NiSi2 [Fm-3m], free-standing 1.55 nm thick (111) film, 15 atomic layers, both faces Si-terminated and cut 0.78 Å above the next Ni layer, 300 K, current along [10-1] by PBEsol on rescaled r2SCAN geometries (remark: not checked against measurements) → ballistic conductance per unit width for a Fermi level shift of -0.2 eV 8.03 G₀/nm, ballistic conductance per unit width for a Fermi level shift of -0.1 eV 8.79 G₀/nm, ballistic conductance per unit width for a Fermi level shift of +0.1 eV 10.4 G₀/nm, ballistic conductance per unit width for a Fermi level shift of +0.2 eV 10.4 G₀/nm
alpha-quartz silica, (Hᵢ–Fᵢ) defect complex, net spin 1 μB at charge +1 and 0 μB at charge 0, in a metastable form at charge 0 by HISS (remark: this method missed its lab check) → (0/1+) thermodynamic transition level above the valence band edge 1.09 eV, donor ionization energy (0/1+) 7.89 eV
wurtzite ZnO, stress-free by r²SCAN (remark: not checked against measurements) → thickness-extensional coupling factor squared, k_t² 7.8 %
neutral Kr atom interacting with a neutral Te atom in vacuum, lowest electronic state found, head-on collision, by centre-of-mass energy by scalar-relativistic ωB97M-V (remark: not checked against measurements) → r_min at 1000 eV 0.689 Å, r_min at 3000 eV 0.4832 Å
4H-SiC [P63mc], interstitial N, 4H polytype, charge -1, atom: N with 1 C at 1.43 Å and 2 Si at 1.63 to 1.91 Å, part of the defect by HSE06 ΔSCF on r2SCAN geometries (remark: such values missed their lab check) → N 1s binding energy minus that of nitrogen substituting for carbon in charge state +1 -3.18 eV
wet-etch reaction in which aqueous OH⁻ breaks the Si-Si bond of silicon modeled as a SiH₂(OH)-SiH₂OH cluster, 3 further explicit waters, etchant at 1 mol/L, associative path by r2SCAN-D4/SMD//B3LYP-D4 (remark: this method missed its lab check) → relative free energy of the product complex (PC) at 25 °C, with the sum of the isolated reactants set to zero -148.5 kJ mol⁻¹
free-standing ZrO₂ slab (parent phase: polar orthorhombic Pca21, orientation: (111), cation layers: 5), polar axis c, with 4 × (O replaced by 2 F) on each face per 46 Å² cell by one-shot HSE06 on r2SCAN+rVV10 orbitals and geometries (remark: not checked against measurements; includes the effect of the field from its faces' net charge) → surface excess energy per unit area, averaged over the top and bottom surfaces and referenced to the crystal and free HF and H₂O at 0 K -0.813 J/m^2, energy with respect to the bulk monoclinic (P21/c) phase and isolated HF and H₂O molecules at 0 K -169.8 meV per cation, substitution energy per O replaced with 2 F, relative to the clean slab, with HF as reactant and H₂O as by-product (negative if exothermic) -1.470 eV
p(2×2)-O/Ir(111) (0.25 ML, fcc hollow), surface Ir atom (bonded to 9 Ir, and to O of the adsorbate; 1.2 Å below the adsorbate-free surface's top heavy atom) beside adsorbed atomic O, coverage 0.98 per nm² by r2SCAN ΔSCF on r2SCAN+rVV10 geometries → Ir 4f7/2 core-level binding energy relative to E_F (calibrated against one experimental peak) 60.47 eV, Ir 4f7/2 relative binding energy (substrate line set to zero) -0.34 eV, initial-state part of BE(Ir 4f7/2) − BE(substrate Ir 4f7/2) -0.37 eV, relaxation contribution to the Ir 4f7/2 chemical shift with respect to the substrate peak 0.03 eV
cyclo-C(CH₂CH₃)CH₂CH₂CHCH adsorption structure on Ru(10-11) by RPBE//rev-vdW-DF2 (remark: the same calculation in rev-vdW-DF2 missed its lab check) → E_form using CH₄ gas and H₂ gas as references 6.91 eV
non-crystalline Si₃N₄ with 4.3 surface NH₂ and 4.3 surface NH per square nanometer, reaction NH2* + Si(nBu)(OH)3 → C4H11O3Si* + NH3 (Si(nBu)(OH)3 = butyltrihydroxysilane), 1.16 nm² cell by r2SCAN+rVV10 (remark: not checked against measurements; its edge-sharing tetrahedra may be unusually reactive; one patch of a glass that a learned potential made; the slab has a lower form) → final-state energy with products adsorbed, relative to reactants at infinite separation -1.76 eV, reaction energy from the separated reactants to the separated products -1.34 eV, desorption energy of the gaseous by-product 0.42 eV
surface reaction H₂* + Br* → HBr* + H* on the Al-terminated Al₃Ti(110) surface by optB88-vdW//rev-vdW-DF2 (remark: not checked against measurements) → reaction energy with each species adsorbed separately 1.22 eV
Mo adatom on freestanding pristine 1H-WSe₂ monolayer, biaxially stretched by 6% by HSE06+rVV10 on r2SCAN+rVV10 geometries (remark: not checked against measurements; may not be converged) → activation energy for penetration of the sheet from its lowest-energy site 3.68 eV
Si–N bond cleavage by F⁻ in the silicon nitride cluster model SiF₃-NHSiH₃ in aqueous solution, 3 further explicit waters, etchant at 1 mol/L, associative path by LC-ωPBE-D3(BJ)/SMD//B3LYP-D4 (remark: this method missed its lab check; ωB97M-V's Si-N barriers are far below those from measured etch rates) → Gibbs energy of activation at 25 °C taken as the largest increase from the reactants or any preceding minimum 44.9 kJ mol⁻¹, base-10 logarithm of the per-bond Eyring rate in s⁻¹ at 25 °C and an etchant concentration of 1 mol L⁻¹ 4.9
HCl attack on an InCl₂(H₂O)-PH₂ cluster representing InP with In–P bond rupture in aqueous medium, 3 further explicit waters, etchant at 1 mol/L, its parts already together, a path on which the metal first binds the new group by ωB97M-V/SMD//B3LYP-D4 (remark: this method missed its lab check; includes the metal's uptake of water; the metal may hold too few waters) → electronic energy of the pre-reaction complex with respect to the separated reactants -48.0 kJ mol⁻¹, ΔE_elec of TS1 (In-Cl formation) vs. separated reactants -38.3 kJ mol⁻¹, electronic energy of INT1 (scissile bond intact, new group other than water bound to the metal) relative to the isolated reactants -70.9 kJ mol⁻¹, electronic energy of the second transition state (hydrogen transfer) with respect to the isolated reactants -16.4 kJ mol⁻¹, electronic energy of the second reaction intermediate referenced to the free reactants (before bond cleavage, metal bearing a new non-water ligand) -85.4 kJ mol⁻¹, electronic energy ΔE of the third TS (rupture of the In–P bond) measured from the isolated reactants -69.5 kJ mol⁻¹
alpha-alumina, point defect Nb_Al, charge +2, no free-carrier scattering, 1e20 defects/cm³ by PBEsol (partly with r2SCAN force constants) + T-matrix and Boltzmann transport (remark: the same calculation in r2SCAN missed its lab check on dopants that give free carriers) → avg. phonon-defect scattering rate (ΔM only, f = 2 THz) 0.61 ns⁻¹, avg. phonon-defect scattering rate (ΔM only, f = 3 THz) 4.7 ns⁻¹, avg. phonon-defect scattering rate (ΔM only, f = 4 THz) 32 ns⁻¹, avg. phonon-defect scattering rate (ΔM only, f = 6 THz) 170 ns⁻¹, avg. phonon-defect scattering rate (ΔM only, f = 8 THz) 76 ns⁻¹, avg. phonon-defect scattering rate (ΔM only, f = 12 THz) 37 ns⁻¹
amorphous indium gallium zinc oxide with an atomic ratio of In:Ga:Zn = 4:1:1, O atom (bonded to 3 In and 1 Zn; 2.83 Å from the defect) at interstitial H (charge -1; as H on metal; nearest metals Zn at 1.8 Å, In at 1.8 Å, In at 2.8 Å, Ga at 2.9 Å and In at 3.0 Å) by LAK on r2SCAN geometries (remark: such values missed their lab check; a learned potential made the glass; usually not the lowest form at this charge) → ¹⁷O C_Q 2.08 MHz